HSE run on BN (F-43m), C on B's site next to a vacancy of N, charge +1, spin 1/2, about C3v symmetry, nucleus: B with 3 N at 1.52 to 1.54 Å, 2.75 Å from the atom with the most spin, mean of 3 alike finished: ¹¹B quadrupolar coupling constant CQ = 1.84 MHz, η = 0.17, integrated spin magnetization in the atom's Voronoi volume = 0.071 electrons, s-orbital spin population in the atom's PAW sphere = 0.007 electrons, PAW-sphere p spin population of the atom = 0.031 electrons